a-InGaZnO$_4$ with OH coverage of 6.9 nm⁻², C atom (in C5HF6O2; bonded to H and 2 C) of reacted hexafluoroacetylacetone (enol) (split into C5HF6O2 (on Ga) and H (on O)), at a coverage of 0.86/nm²
functional: r2SCAN+rVV10
remark: one small patch, and a learned potential made the glass; the surface is metastable, as it has a lower form; other products may be lower
d(C–H): 1.08 Å
length of the shortest carbon–carbon bond: 1.38 Å
length of the longest carbon–carbon bond: 1.41 Å
height along the surface normal, measured from the adsorbate-free slab's topmost heavy atom: 1.7 Å

dried amorphous SiO2, with strained, exposed Si and 1.4 free OH per nm², C atom (bonded to H, O and C) of intact adsorbed benzaldehyde, coverage 0.69 per nm²
functional: r2SCAN+rVV10
remark: one small patch, and a learned potential made the glass; the surface is metastable, as it has a lower form; at best metastable, as a reacted form is lower
d(C–H): 1.09 Å
d(C–O): 1.26 Å
C-C bond distance: 1.43 Å
height along the surface normal, measured from the adsorbate-free slab's topmost heavy atom: 0.0 Å

hydroxylated monoclinic HfO$_2$($\bar{1}$11) surface (2.3 terminal OH/nm², 2.3 bridging OH/nm²), C atom (in C5H9O2; bonded to 3 H and C; one of 3 alike) of reacted tBuCOOH (split into C5H9O2 (on Hf) and H (on O)), at a coverage of 0.76/nm²
functional: r2SCAN+rVV10
remark: other products may be lower
d(C–H): 1.09 Å
C-C bond distance: 1.54 Å
height along the surface normal, measured from the adsorbate-free slab's topmost heavy atom: 2.2 Å

p(2×1)-O/Mo(110) (0.5 ML, threefold hollow), C atom (bonded to 2 H, C and I) of intact adsorbed EtI, at a coverage of 0.89/nm²
functional: r2SCAN+rVV10
d(C–H): 1.09 Å
C-C bond distance: 1.50 Å
d(C–I): 2.20 Å
height along the surface normal, measured from the adsorbate-free slab's topmost heavy atom: 2.6 Å